LDA+SOC gives W (P63/mmc) (remark: doubtful) an average vF of 4.808 10⁵ m/s.